DFT results

formula	case	method	remark	free-surface segregation energy of an antisite atom from a substitutional site in bulk Al3Sc to the Al3Sc fracture surface (negative if bound) [eV]
scandium substituted for aluminum at the coincidence interface of Al3Sc(111) and oxygen-terminated alpha-quartz SiO2(0001)	1 antisite/0.87 nm², 3:4 surface-cell match, twist angle 30°, strain in SiO2 of 1.7% and 1.7%	r²SCAN	not checked against measurements; an idealized interface, with no sites tried inside the SiO2; the partner has distorted; a lower structure may exist; the conductor would break within itself first; the fracture surfaces are metastable; the bare oxygen-rich face may have a lower form	-0.93